First-principles data

[r²SCAN] HfTi2N (space group Cmmm), (110) surface: surface energy = 2.54 J/m2
[r²SCAN] (100) Sc₂CoAl₈ surface (space group P4/mmm, tetragonal), spin-restricted: surface energy = 1.64 J/m2
[r²SCAN] Y3NiZn3Ge2 (space group P-62m), (21-31) surface, no spin: surface energy = 1.37 J/m2
[r²SCAN] (100) PbLa₂Te₄ surface (space group I4̄2d, tetragonal) (remark: perhaps lowered by a distortion): surface energy = 0.46 J/m2
[r²SCAN] AlVO₄ (aluminium vanadate) (space group P1̄, triclinic), (011̄) face: surface energy = 0.60 J/m2
[r2SCAN+rVV10] RbPO3 (space group Pnma), (001) surface: surface energy = 0.23 J/m2
[r²SCAN] (101̄) Ag₂CdGeTe₂Se₂ surface (space group C2, monoclinic): surface energy = 0.29 J/m2
[r²SCAN] (112) YAgSb₂ surface (space group P4/nmm, tetragonal): surface energy = 0.72 J/m2
[r²SCAN] CsO₃ (cesium ozonide) (space group P2₁/c, monoclinic), (112̄) face (remark: may be polar): surface energy = 0.17 J/m2
[r²SCAN] Mo2B3 (space group Cmcm), (101) surface: surface energy = 1.86 J/m2
[r²SCAN] (211) CsCl-type ScAl surface: surface energy = 1.50 J/m2
[r2SCAN+rVV10] (110) Cu₂HgSiTe₃S surface (space group Cm, monoclinic): surface energy = 0.48 J/m2
[r2SCAN+rVV10] ximengite (bismuth(III) phosphate), (213̄0) face: surface energy = 0.75 J/m2
[r2SCAN+rVV10] (001) SrGa₂Se₂S₂ surface (space group Fddd, orthorhombic) (remark: may be polar): surface energy = 1.07 J/m2
[r²SCAN] (133) Dy₂Co₅B₄ surface (space group Fmmm, orthorhombic): surface energy = 2.29 J/m2
[r²SCAN] Tc4FeAl5 (space group Pmmm), (110) surface: surface energy = 1.61 J/m2
[r²SCAN] (321) Fe₇Al surface (space group Im3̄m, cubic): surface energy = 2.57 J/m2
[r²SCAN] (201) CuIn₂Se₃I surface (space group Cm, monoclinic): surface energy = 0.36 J/m2
[r²SCAN] (221) WSi surface (space group P2₁3, cubic): surface energy = 2.57 J/m2
[r²SCAN] LaMg3Ir (space group P21/m), (10-1) surface: surface energy = 0.81 J/m2
[r2SCAN+rVV10] (001) Sn₃WO₆ surface (space group C2/c, monoclinic): surface energy = 0.27 J/m2
[r2SCAN+U] (001) tetragonal strontium nickel tungstate surface: surface energy = 1.34 J/m2
[r²SCAN] PrCoGe3 (space group I4mm), (100) surface, no spin: surface energy = 1.03 J/m2
[r²SCAN] (112̄0) Hg₄SeS₃ surface (space group R3m, rhombohedral): surface energy = 0.22 J/m2